First-principles data

PBE0-D3(BJ) on r²SCAN+rVV10 geometries predicts that the reaction Si-N + H2S → Si-SH + H-N of one molecule with one Si-N bond in SiOCN glass (H atomic fraction 11%, model stoichiometry Si40O40N18C10H14) (at one 1.74 Å bond picked as typical, with the attacked Si bonded to 2 O and 2 N, and the leaving N to 3 Si at angles of 107° and 124° to the bond) (remark: the glass is a bond-switching model) has a calculated HOMO–LUMO gap at Γ of the initial molecule-free cell of 6.04 eV, a calculated Γ–Γ gap of the periodic cell at the reactant-complex geometry of 6.04 eV, a calculated Eg (Γ point, TS) of 5.22 eV and a calculated Eg(Γ) of the product cell of 5.58 eV. PBE0-D3(BJ) on r²SCAN+rVV10 geometries predicts that the reaction S-S + HBr → S-Br + H-S of one molecule with one S-S bond in vitreous GeS2 (at one 2.06 Å bond picked as typical, with the attacked S bonded to 1 S and 1 Ge, and the leaving S to 1 S and 1 Ge at an angle of 94° to the bond) (remark: a learned potential made the glass) has a calculated HOMO–LUMO gap at Γ of the initial molecule-free cell of 2.73 eV, a calculated Γ–Γ gap of the periodic cell at the reactant-complex geometry of 2.73 eV, a calculated Eg (Γ point, TS) of 2.70 eV and a calculated Eg(Γ) of the product cell of 2.71 eV. r²SCAN+rVV10 gives the reaction Si-O + H2 → Si-H + H-O of one molecule with one Si-O bond in amorphous Zn2SiO4 (at one 1.61 Å bond picked as typical, with the attacked Si bonded to 4 O, and the leaving O to 1 Si and 2 Zn at angles of 118° and 148° to the bond) (remark: a learned potential made the glass; reducing the cations instead may be far more favourable; the attacked bond doesn't fully break) a calculated Eg(Γ) of the product cell of 2.81 eV. PBE0-D3(BJ) on r²SCAN+rVV10 geometries gives the reaction Si-O + CH3OH → Si-OCH3 + H-O of one molecule with one Si-O bond in vitreous HfSiO4 (at one 1.66 Å bond picked as typical, with the attacked Si bonded to 4 O, and the leaving O to 1 Si and 2 Hf at angles of 100° and 101° to the bond) (remark: a learned potential made the glass) a calculated HOMO–LUMO gap at Γ of the initial molecule-free cell of 6.57 eV, a calculated Γ–Γ gap of the periodic cell at the reactant-complex geometry of 6.65 eV and a calculated Eg(Γ) of the product cell of 6.63 eV. PBE0-D3(BJ) on r²SCAN+rVV10 geometries gives the reaction Hf-O + H2 → Hf-H + H-O of one molecule with one Hf-O bond in amorphous Hf2Si2O5N2 (at one 2.21 Å bond picked for a low transition state, with the attacked Hf bonded to 6 O, and the leaving O to 3 Hf at angles of 99° and 137° to the bond) (remark: a learned potential made the glass; the attacked bond doesn't fully break; a higher saddle may lie on the way) a calculated Eg (Γ point, TS) of 4.90 eV. PBE0-D3(BJ) on r²SCAN+rVV10 geometries gives the reaction Zr-O + HCl → Zr-Cl + H-O of one molecule with one Zr-O bond in vitreous Zr2Al2O7 (at one 2.17 Å bond picked for a low transition state and for a low product, with the attacked Zr bonded to 7 O, and the leaving O to 1 Al and 2 Zr at angles of 99° and 138° to the bond) (remark: a learned potential made the glass; the molecule falls apart with no barrier; the attacked bond doesn't fully break) a calculated Eg(Γ) of the product cell of 5.69 eV. r²SCAN+rVV10 gives the reaction Si-O + HF → Si-F + H-O of one molecule with one Si-O bond in vitreous Y2Si2O7 (at one 1.57 Å bond picked for a low transition state, with the attacked Si bonded to 4 O, and the leaving O to 1 Si and 2 Y at angles of 125° and 140° to the bond) (remark: a learned potential made the glass) a calculated HOMO–LUMO gap at Γ of the initial molecule-free cell of 4.72 eV and a calculated Γ–Γ gap of the periodic cell at the reactant-complex geometry of 4.68 eV. PBE0-D3(BJ) on r²SCAN+rVV10 geometries predicts that the reaction Sc-O + HF → Sc-F + H-O of one molecule with one Sc-O bond in amorphous Sc2O3 (at one 2.11 Å bond picked for a low product, with the attacked Sc bonded to 6 O, and the leaving O to 4 Sc at angles of 101°, 104° and 113° to the bond) (remark: a learned potential made the glass; the molecule falls apart with no barrier; the attacked bond doesn't fully break) has a calculated Eg(Γ) of the product cell of 6.02 eV. PBE0-D3(BJ) on r²SCAN+rVV10 geometries gives the reaction Ta-N + H2 → Ta-H + H-N of one molecule with one Ta-N bond in amorphous Ta3N5 (at one 2.2 Å bond picked for a low transition state and for a low product, with the attacked Ta bonded to 6 N, and the leaving N to 3 Ta at angles of 94° and 172° to the bond) (remark: a learned potential made the glass; the attacked bond doesn't fully break) a calculated Eg (Γ point, TS) of 2.95 eV and a calculated Eg(Γ) of the product cell of 3.03 eV. r²SCAN+rVV10 gives the reaction Si-O + H2O → Si-OH + H-O of one molecule with one Si-O bond in vitreous TiSi2O6 (at one 1.61 Å bond picked for a low transition state, with the attacked Si bonded to 4 O, and the leaving O to 1 Si and 2 Ti at angles of 111° and 138° to the bond) (remark: a learned potential made the glass) a calculated HOMO–LUMO gap at Γ of the initial molecule-free cell of 3.71 eV and a calculated Γ–Γ gap of the periodic cell at the reactant-complex geometry of 3.69 eV. r²SCAN+rVV10 gives the reaction Mg-O + HF → Mg-F + H-O of one molecule with one Mg-O bond in vitreous MgAl2O4 (at one 2.2 Å bond picked as typical, with the attacked Mg bonded to 5 O, and the leaving O to 2 Al and 2 Mg at angles of 90°, 95° and 106° to the bond) (remark: a learned potential made the glass; the molecule falls apart with no barrier) a calculated Eg(Γ) of the product cell of 4.16 eV. PBE0-D3(BJ) on r²SCAN+rVV10 geometries gives the reaction Ti-O + HBr → Ti-Br + H-O of one molecule with one Ti-O bond in vitreous TiO2 (at one 2.08 Å bond picked for a low transition state and for a low product, with the attacked Ti bonded to 5 O, and the leaving O to 2 Ti at an angle of 143° to the bond) (remark: a learned potential made the glass; the molecule falls apart with no barrier; the attacked bond doesn't fully break) a calculated Eg(Γ) of the product cell of 3.99 eV.